Calculated properties

Calculations on clinopyroxene MgGeO3 in C2/c with phonons at Γ and the response to a field (r2SCAN) yield a static dielectric constant ε<sub>s</sub> (AMSET input) of 8.0 and an effective polar optical phonon energy of 75 meV. With phonons at Γ and the response to a field (r2SCAN), we obtain for MgSn<sub>2</sub>O<sub>3</sub> in Pnma a static dielectric constant ε<sub>s</sub> (AMSET input) of 16.2 and an effective polar optical phonon energy of 48 meV.